Calculated properties

formula & space group & functional & result \\
\hline
MoPt2Cu & Pmmm & PET-OMat-S (machine-learned potential) & G_VRH 100.9 GPa; VRH Young's modulus 262.4 GPa; Poisson's ratio (Voigt–Reuss–Hill average) 0.301; longitudinal sound velocity v_l (polycrystalline) 4.761 km s⁻¹; transverse elastic wave velocity in the polycrystal 2.543 km s⁻¹; θ_D from the mean sound velocity 345.8 K \\
InGaS2Te & Cc & HSE06 & G_VRH 13.64 GPa; VRH Young's modulus 34.08 GPa; highest zone-center phonon frequency of the computed cell 387.2 1/cm; energy of mixing ΔE_mix (reference states: Ga2S2Te and In2S2Te, both in space group Cc) 8.620 meV per atom; Poisson's ratio (Voigt–Reuss–Hill average) 0.250; longitudinal sound velocity v_l (polycrystalline) 3.092 km s⁻¹ \\
As1 Bi3 Ga1 In3 & No. 160 & PET-OMat-S (machine-learned potential) & G_VRH 14.55 GPa; VRH Young's modulus 38.13 GPa; elastic stiffness coefficient c11 56.19 GPa; elastic stiffness coefficient c12 24.43 GPa; elastic stiffness coefficient c13 18.91 GPa; elastic stiffness coefficient c33 63.94 GPa \\
Ba1 Ga1 Sb1 & No. 156 & LDA & G_VRH 23.50 GPa; VRH Young's modulus 59.57 GPa; elastic stiffness coefficient c11 78.33 GPa; elastic stiffness coefficient c12 22.93 GPa; elastic stiffness coefficient c13 32.64 GPa; elastic stiffness coefficient c33 53.97 GPa \\